| Crystal | Space group | Theory | Remark | net magnetic moment μ [μ_B/atom] |
|---|---|---|---|---|
| lithium silver fluoride (Li2AgF4) | P21/c | r2SCAN | - | 0.0 |
| Heusler Pd2TiAl | - | r2SCAN | - | 0.0 |
| ordered LiSn0.5Si0.5S2 | I-42m | r²SCAN+rVV10 | - | 0.0 |
| magnesium iodide (MgI2) | Fm-3m | r²SCAN+rVV10 | - | 0.0 |
| lithium manganese germanide (LiMn5Ge2) | I-42d | r2SCAN | - | 0.2 |
| lithium chromium manganese germanide (LiCrMnGe) | F-43m | r2SCAN | - | 0.1 |
| ordered Mg0.25Zn0.75Te0.25S0.75 | Cm | r²SCAN+rVV10 | - | 0.0 |
| Sr2LaBiO6 | P21/c | PBE | - | 0.0 |
| NiGa3 intermetallic | P4/mmm | r2SCAN | - | 0.0 |
| thulium nickel germanide (TmNi2Ge) | Pnma | r2SCAN | 4f moments left out | 0.0 |
| rubidium iron aluminum fluoride (RbFeAl2F9) | Cmmm | PBE | - | 0.0 |
| vanadium cobalt gallium antimonide (V2Co2GaSb) | I-42d | r²SCAN+rVV10 | - | 0.0 |